optB88-vdW run on Hf2TiSe6 in C2/m, sheet, 1 layer finished: ΔH_f = -1.27 eV per atom
optB88-vdW run on trigonal rubidium zinc nickel chloride (Rb2ZnNiCl6) in P-3m1, #164 finished: ΔH_f = -1.72 eV per atom